Computed values

Y3PtIn3Sn2 (space group P-62m), (10-10) surface, 6.5 Å film by rev-vdW-DF2 (remark: doubtful: it includes the strain energy of another functional's geometry) → surface energy γ 0.85 J/m²
AlCu₃(112̄0) (space group P3m1), 6.6 Å thick by r2SCAN → surface energy γ 1.43 J/m²
Fe₂Hf₃In(101) (space group P4/mmm), 11.7 Å thick by HSE06 (remark: doubtful: it includes the strain energy of another functional's geometry) → surface energy γ 2.12 J/m²
Cl₆Pb₂Pd(001) (space group P2₁/c), 8.1 Å thick by HSE06 → surface energy γ 0.12 J/m²
SrAl2As2 (space group P63/mmc), (11-20) surface, 6.0 Å film by r2SCAN → surface energy γ 0.87 J/m²
Au₃Sn₂Sr(001) (space group C2/m), 13.2 Å thick by HISS (remark: doubtful: it includes the strain energy of another functional's geometry) → surface energy γ 0.62 J/m²
CoNi₂Si₄V₂(112̄0) (space group P3m1), 5.6 Å thick by PBEsol → surface energy γ 1.89 J/m²
GeScTe(100) (space group P4/nmm), 17.2 Å thick by HSE06 (remark: doubtful: it includes the strain energy of another functional's geometry) → surface energy γ 0.96 J/m²
Co₂NiSi₅V(112̄0) (space group P3m1), 7.5 Å thick by HSE06 (remark: doubtful: it includes the strain energy of another functional's geometry) → surface energy γ 2.12 J/m²
Ag4Si (space group P-421c), (001) surface, 8.6 Å film by LDA (remark: doubtful: it includes the strain energy of another functional's geometry) → surface energy γ 1.49 J/m²
BaBi₂Mg₂(101) (space group I4/mmm), 13.2 Å thick by HISS (remark: doubtful: it includes the strain energy of another functional's geometry) → surface energy γ 0.49 J/m²
BaGa₂Pt₂Sr(112̄0) (space group P3̄m1), 6.5 Å thick by optB88-vdW (remark: doubtful: it includes the strain energy of another functional's geometry) → surface energy γ 0.93 J/m²
As₂Ga₃InN₂(010) (space group Cm), 9.0 Å thick by LDA (remark: doubtful: it includes the strain energy of another functional's geometry) → surface energy γ 0.03 J/m²
AgSScSe₂Sr(110) (space group Cmcm), 7.7 Å thick by HSE06 → surface energy γ 0.51 J/m²
AuCu2 (space group I4/mmm), (110) surface, 10.8 Å film by N12 (remark: doubtful: it includes the strain energy of another functional's geometry) → surface energy γ 1.16 J/m²
S₂Sc₅(001) (space group C2/c), 12.4 Å thick by r2SCAN+D3(BJ)-ATM (remark: doubtful: it includes the strain energy of another functional's geometry) → surface energy γ 1.49 J/m²